Computed values

Formula, Symmetry, Case, Functional, Remark, top zone-centre optical mode [cm^-1]
Co2C, "Pnnm, No. 58", "+2.4% strain along [100], no Poisson relaxation", MACE-MPA-0 (machine-learned potential), without LO-TO splitting, 494
InCo2Y2, "Immm, No. 71", lattice parameters set to Y2Ir2In values, r²SCAN, without LO-TO splitting, 266
CaSiN2, "I-42d, No. 122", -, PBEsol, without LO-TO splitting, 898
LaTi2Ge4, I4/mmm, -, PBEsol, without LO-TO splitting, 282